Simulation summary

Crystal; Case; Theory; Remark; Result
bare β-Si3N4(0001); "surface Si atom (bonded to 3 N, and to Cl of the adsorbate; 0.1 Å below the adsorbate-free surface's top heavy atom) beside the adsorbed product of the step SiCl3* → SiCl2* + Cl* (earlier: Si2Cl6 dissociates at its bond to SiCl3; SiCl3 = trichlorosilyl), coverage 0.67 per nm²"; PBEsol ΔSCF on r2SCAN+rVV10 geometries; "its lab check passed, but had no case like this; the surface is metastable, as it has a lower form; the product may have lower forms"; "binding energy E_b of the silicon 2p3/2 level with respect to the vacuum level of the surface without adsorbates (calibrated to one measured line) 106.49 eV; Si 2p3/2 chemical shift referenced to the substrate's own Si 2p3/2 line -0.23 eV"
bare α-quartz SiO2(0001), closed by siloxane bridges; "surface Si atom (bonded to 4 O, and to O of the adsorbate; 0.3 Å below the adsorbate-free surface's top heavy atom) beside intact adsorbed AlMe2(OiPr), coverage 0.70 per nm²"; PBEsol ΔSCF on r2SCAN+rVV10 geometries; its lab check passed, but had no case like this; "binding energy E_b of the silicon 2p3/2 level with respect to the vacuum level of the surface without adsorbates (calibrated to one measured line) 108.81 eV; Si 2p3/2 chemical shift referenced to the substrate's own Si 2p3/2 line 0.07 eV"
bare NiSi (010) substrate (Pnma axes, b < a, c); "surface Si atom (bonded to 4 Ni and Si, and to O of the adsorbate; 0.1 Å above the adsorbate-free surface's top heavy atom) beside intact adsorbed HCHO, surface coverage 0.89 nm⁻²"; RPBE ΔSCF on r2SCAN+rVV10 geometries; "its lab check passed, but had no case like this; the thin slab distorts; the surface is metastable, as it has a lower form"; "binding energy of the Si 2p3/2 photoemission line (zero at the Fermi level, calibrated using one measured line) 99.81 eV; Si 2p3/2 chemical shift referenced to the substrate's own Si 2p3/2 line 0.14 eV"